DFT results

amorphous Ga-Zn oxide (Ga:Zn = 1:1), O atom (bonded to 2 Ga and 2 Zn; 3.00 Å from the defect) at an O vacancy holding one H (charge +1; as H on metal; the missing O was bonded to 1 Ga and 2 Zn; nearest metals Zn at 2.0 Å, Ga at 2.1 Å, Zn at 2.3 Å, Ga at 2.9 Å and Ga at 3.2 Å) by r2SCAN (remark: such values missed their lab check; a learned potential made the glass) -> quadrupole coupling C_Q of ¹⁷O -3.81 MHz, field-gradient asymmetry η 0.18
amorphous 1:4:1 indium-gallium-zinc oxide, O atom (bonded to 3 Ga at 1.86 to 1.99 Å), melt-quench model no. 7, without defects by r2SCAN (remark: such values missed their lab check; a learned potential made the glass) -> quadrupole coupling C_Q of ¹⁷O 5.92 MHz, field-gradient asymmetry η 0.31
amorphous In-Ga-Zn oxide (In:Ga:Zn = 2:3:1), O atom (bonded to 1 In, 2 Ga and 1 Zn at 1.89 to 2.33 Å), defect-free, quenched sample 4 by HSE06 on r2SCAN geometries (remark: such values missed their lab check; a learned potential made the glass) -> quadrupole coupling C_Q of ¹⁷O -2.94 MHz
amorphous In-Ga mixed oxide with a molar In-to-Ga ratio of 2:1, O atom (bonded to 2 In and 1 Ga; 3.76 Å from the defect) at interstitial H (charge -1; as H on metal; nearest metals In at 1.8 Å, In at 1.8 Å, Ga at 3.0 Å, Ga at 3.1 Å and In at 3.3 Å) by LAK on r2SCAN geometries (remark: such values missed their lab check; a learned potential made the glass; usually not the lowest form at this charge) -> quadrupole coupling C_Q of ¹⁷O 2.86 MHz
amorphous In-Zn mixed oxide with a molar In-to-Zn ratio of 1:3, O atom (bonded to 1 In and 3 Zn at 1.94 to 2.16 Å), melt-quench model no. 6, without defects by r2SCAN (remark: such values missed their lab check; a learned potential made the glass) -> quadrupole coupling C_Q of ¹⁷O -1.54 MHz, field-gradient asymmetry η 0.63
amorphous 2:1:3 indium-gallium-zinc oxide, O atom (bonded to 2 In and 2 Zn; 2.60 Å from the defect) at an O vacancy holding one H (charge -1; as H on metal; the missing O was bonded to 1 In and 3 Zn; nearest metals In at 1.6 Å, Zn at 2.0 Å, Zn at 2.0 Å, Zn at 2.2 Å and Zn at 3.1 Å) by HSE06 on r2SCAN geometries (remark: such values missed their lab check; a learned potential made the glass; it may ionize in a larger cell; metals trap two of the electrons, and in HSE06 such forms are almost never as stable as charge +1) -> quadrupole coupling C_Q of ¹⁷O 2.68 MHz
amorphous Ga-Zn mixed oxide with a molar Ga-to-Zn ratio of 2:1, O atom (neighbours Ga at 1.84 Å (which has 4 O), Ga at 1.88 Å (4 O), Ga at 1.92 Å (5 O); 1.85 Å from the defect) at an O vacancy (charge +2; the missing O was bonded to 2 Ga and 1 Zn; nearest metals Ga at 1.9 Å, Ga at 2.2 Å, Zn at 2.5 Å, Ga at 3.4 Å and Ga at 3.5 Å) by r2SCAN (remark: such values missed their lab check; a learned potential made the glass) -> quadrupole coupling C_Q of ¹⁷O 5.36 MHz, field-gradient asymmetry η 0.48
amorphous In-Ga mixed oxide with a molar In-to-Ga ratio of 3:1, O atom (bonded to 3 In and 1 Ga; to 2 In and 2 Ga without the defect; 2.82 Å from the defect) at interstitial H (charge -1; as a hydroxyl; nearest metals Ga at 2.3 Å, In at 2.6 Å, In at 2.8 Å, Ga at 3.0 Å and In at 3.3 Å) by LAK on r2SCAN geometries (remark: such values missed their lab check; a learned potential made the glass; the structure isn't a minimum in HSE06; it may ionize in a larger cell; metals trap two of the electrons, and in HSE06 such forms are almost never as stable as charge +1; includes a lasting rearrangement of the glass) -> quadrupole coupling C_Q of ¹⁷O -3.32 MHz
amorphous Ga-Zn mixed oxide with a molar Ga-to-Zn ratio of 5:1, O atom (bonded to 3 Ga; to 4 Ga without the defect; 3.52 Å from the defect) at interstitial H (charge +1; as a hydroxyl; nearest metals Ga at 2.3 Å, Ga at 2.4 Å, Ga at 2.6 Å, Zn at 2.6 Å and Ga at 3.1 Å) by r2SCAN (remark: such values missed their lab check; a learned potential made the glass; the sign means little, as η is near 1) -> quadrupole coupling C_Q of ¹⁷O 4.29 MHz, field-gradient asymmetry η 0.90
amorphous In-Ga mixed oxide with a molar In-to-Ga ratio of 1:2, O atom (bonded to 2 In and 1 Ga; to 2 In and 2 Ga without the defect; 3.68 Å from the defect) at interstitial H (charge -1; as a hydroxyl; nearest metals Ga at 2.5 Å, Ga at 2.6 Å, In at 2.8 Å, In at 3.0 Å and In at 3.1 Å) by r2SCAN (remark: such values missed their lab check; a learned potential made the glass; metals trap two of the electrons, and in HSE06 such forms are almost never as stable as charge +1; includes a lasting rearrangement of the glass) -> quadrupole coupling C_Q of ¹⁷O 4.94 MHz, field-gradient asymmetry η 0.32
amorphous phase of InGaZnO4 (270 K/ps quench), O atom (bonded to 1 In, 2 Ga and 1 Zn; to 1 In and 2 Ga without the defect; 3.91 Å from the defect) at an O vacancy with one H 3.5 Å away (charge -1; as H on metal; the missing O was bonded to 1 In and 3 Zn; the metals nearest to the vacant site are In at 1.6 Å, In at 1.8 Å, Zn at 2.0 Å, Zn at 3.6 Å and In at 3.9 Å) by HSE06 on r2SCAN geometries (remark: such values missed their lab check; a learned potential made the glass; metals trap two of the electrons, and in HSE06 such forms are almost never as stable as charge +1; includes a lasting rearrangement of the glass) -> quadrupole coupling C_Q of ¹⁷O 3.46 MHz
amorphous Ga2O3, O atom (bonded to 3 Ga; 3.14 Å from the defect) at an O vacancy holding one H (charge +1; as H on metal; the missing O was bonded to 3 Ga; nearest metals Ga at 2.0 Å, Ga at 2.0 Å, Ga at 2.2 Å, Ga at 3.1 Å and Ga at 3.3 Å) by HSE06 on r2SCAN geometries (remark: such values missed their lab check; a learned potential made the glass; the sign means little, as η is near 1) -> quadrupole coupling C_Q of ¹⁷O 4.92 MHz
amorphous In2O3, O atom (bonded to 4 In; 3.56 Å from the defect) at interstitial H (charge -1; as a hydroxyl; nearest metals In at 2.6 Å, In at 2.7 Å, In at 2.8 Å, In at 3.5 Å and In at 3.6 Å) by r2SCAN (remark: such values missed their lab check; a learned potential made the glass; the structure isn't a minimum in HSE06; it may ionize in a larger cell; metals trap two of the electrons, and in HSE06 such forms are almost never as stable as charge +1; includes a lasting rearrangement of the glass) -> quadrupole coupling C_Q of ¹⁷O 2.61 MHz, field-gradient asymmetry η 0.89
amorphous In-Zn mixed oxide with a molar In-to-Zn ratio of 1:1, O atom (bonded to 3 In and 2 Zn; to 3 In and 1 Zn without the defect; 3.66 Å from the defect) at interstitial H (charge +1; as a hydroxyl; nearest metals Zn at 2.5 Å, Zn at 2.5 Å, Zn at 2.5 Å, In at 2.7 Å and In at 2.8 Å) by r2SCAN (remark: such values missed their lab check; a learned potential made the glass; includes a lasting rearrangement of the glass) -> quadrupole coupling C_Q of ¹⁷O 2.50 MHz, field-gradient asymmetry η 0.62
amorphous 3:1:1 indium-gallium-zinc oxide, O atom (bonded to 2 In and 1 Ga; 3.87 Å from the defect) at interstitial H (charge -1; as a hydroxyl; nearest metals Ga at 2.5 Å, In at 2.6 Å, In at 2.6 Å, Ga at 2.6 Å and In at 3.1 Å) by LAK on r2SCAN geometries (remark: such values missed their lab check; a learned potential made the glass; metals trap two of the electrons, and in HSE06 such forms are almost never as stable as charge +1) -> quadrupole coupling C_Q of ¹⁷O 4.88 MHz
amorphous 1:2:1 indium-gallium-zinc oxide, O atom (bonded to 3 Ga and 1 Zn; 3.51 Å from the defect) at interstitial H (charge -1; as a hydroxyl; nearest metals Ga at 2.5 Å, Ga at 2.5 Å, Ga at 2.8 Å, In at 2.8 Å and In at 3.0 Å) by HSE06 on r2SCAN geometries (remark: such values missed their lab check; a learned potential made the glass; it may ionize in a larger cell; metals trap two of the electrons, and in HSE06 such forms are almost never as stable as charge +1; includes a lasting rearrangement of the glass) -> quadrupole coupling C_Q of ¹⁷O -2.35 MHz